TbFe2Al10 (No. 63) by r²SCAN (remark: 4f levels left out) → calculated bandgap 0.00 eV
Na2MgTe2 (Ibam) by DD-r2SCANH with spin-orbit coupling → calculated bandgap 3.62 eV